Simulation summary

[r2SCAN+rVV10] wurtzite GaN co-doped with Zn (25% of cation sites) and Sn (25% of cation sites), fully relaxed, single Ga24Zn12Sn12N48 SQS (remark: not checked against measurements; the gap is narrow, which makes responses unsure): electromechanical coupling kt² = 2.7 %